Q: What does r2SCAN meta-GGA give for a neutral Ti vacancy (site 1 of 3) in Ti5N2 in P-1 (28-atom cell, N-rich)?
A: The defect formation energy is 2.09 eV.

Task: estimate the r2SCAN meta-GGA result for a (110)-oriented film of Au₅La₄Ca (approximately 10 Å thick, {110} in cubic notation, with lithium replacing the outermost calcium).
Answer: density of states within about 0.2 eV of the Fermi level 0.776 states/eV per atom

Q: What does r2SCAN meta-GGA give for a (100) slab of orthorhombic W₃Ta in Immm, No. 71 (9.5 Å slab)?
A: The density of states within about 0.2 eV of the Fermi level is 0.704 states/eV per atom.

Task: estimate the DFT-LDA result for a neutral Te vacancy in Zr3Te2 in I4/mmm (25-atom cell).
Answer: density of states within about 0.4 eV of the Fermi level 0.867 states/eV per atom

Q: What does r2SCAN meta-GGA give for a (110) film of Rb2TeO2F4 (about 10 Å thick ({10-10} on the underlying hexagonal axes), with K for the outermost Rb)?
A: The theoretical band gap is 3.99 eV.

Task: estimate the DFT (PBEsol) result for the (11-20) surface of ZrTiAs2 in R3m (3.7 Å film).
Answer: work function 4.37 eV

Task: estimate the DFT-LDA result for Cu7Zn2Ga2 in Imm2.
Answer: theoretical band gap 0.00 eV

Task: estimate the DFT (PBEsol) result for triclinic Y₂K₄Sb₂Se₇I in P1, No. 1 (dopant pair: middle) (remark: doubtful).
Answer: interaction energy of the pair (negative for attraction) -0.173 eV